Simulation summary

formula  symmetry  case  method  remark  result
TiC  Fm-3m  Si on C's site  optB86b-vdW on r2SCAN geometries  not checked against measurements  solution energy (against bulk Si and diamond) 3.28 eV
Ti2AlC  P6_3/mmc, no. 194  oxygen interstitial, most stable site, O next to 3 Al and 2 Ti, O taken from H2O with release of H2  PBEsol on rescaled r2SCAN geometries  not checked against measurements  solution energy (without zero-point energy) -1.26 eV; solution energy (with zero-point energy from r2SCAN) -1.48 eV
tantalum disilicide  P6_222, no. 180  ruthenium atom occupying a silicon lattice site, rich limits set by the pure elements or spontaneous vacancies, ignoring other compounds  optB86b-vdW on r2SCAN geometries  not checked against measurements  solution energy (Ta-rich, Ru from bulk Ru) 0.74 eV; solution energy (Si-rich, Ru from bulk Ru) 1.42 eV
CuAl2  I4/mcm  interstitial C, most stable site, C next to 4 Al, C taken from CH4 with release of H2  RPBE on rescaled r2SCAN geometries  not checked against measurements  solution energy (without zero-point energy) 2.58 eV; solution energy (with zero-point energy from r2SCAN) 2.04 eV